DFT results

Q: What does rev-vdW-DF2 give for cyclo[C(CH₂CH₃)CH₂CH₂CH₂CH₂]* on Rh(211)?
A: The shortest adsorbate-to-substrate C–Rh bond distance is 2.10 Å, the shortest adsorbate-to-substrate H–Rh bond distance is 1.84 Å, the longest carbon-carbon bond length in the adsorbate is 1.54 Å and the C–H bond distance in the adsorbate is 1.23 Å.